compound & symmetry & case & method & surface energy σ [J m-2] \\
\hline
orthorhombic Sc$_5$Rh$_2$Ga$_4$ & Pbam, orthorhombic & (021) slab & DFT-r2SCAN & 1.6 \\
Y2AsS & R-3m & (10-17) surface & r2SCAN+rVV10 & 1.2 \\
tetragonal Pr$_2$CoAl$_4$Si$_2$ & I4/mmm, tetragonal & (001) slab, no spin & DFT-r2SCAN & 0.8 \\
Mg16TiAl12 & I-43m & (110) surface & DFT-r2SCAN & 0.7 \\
TiNbB4 & P6/mmm & (0001) surface & r2SCAN+rVV10 & 3.9 \\
hexagonal Sr$_2$NiGe$_3$ & P6/mmm, hexagonal & (11$\bar{2}$1) slab, no spin & DFT-r2SCAN & 0.9 \\
AgS2 & Pa-3 & (100) surface & DFT-r2SCAN & 0.3 \\
monoclinic Ca$_8$Mg$_8$(AsO$_4$)$_7$(SeO$_4$)F$_8$ & C2, monoclinic & (201) slab & DFT-r2SCAN & 0.7 \\
monoclinic LiLuCl$_4$ & P2/c, monoclinic & (010) slab & DFT-r2SCAN & 0.1 \\
BaPdTl & Pbcm & (001) surface & DFT-r2SCAN & 0.5 \\
tetragonal In$_2$AlSb$_3$ & I$\bar{4}$m2, tetragonal & (110) slab & r2SCAN+rVV10 & 0.8 \\
rhombohedral In$_6$Sn$_7$ & R$\bar{3}$m, rhombohedral & (11$\bar{2}$0) slab & RPBE & 0.2 \\
monoclinic Sr$_3$In$_2$UO$_9$ & P2$_1$/c, monoclinic & (010) slab & DFT-r2SCAN & 1.2 \\
CaLa2S2F4 & I4/mmm & (001) surface & DFT-r2SCAN & 0.5 \\
HfTi2N2 & Immm & (103) surface & r2SCAN+rVV10 & 2.1 \\
rhombohedral HfZr$_3$N$_4$ & R$\bar{3}$m, rhombohedral & (01$\bar{1}$5) slab & DFT-PBEsol & 2.0 \\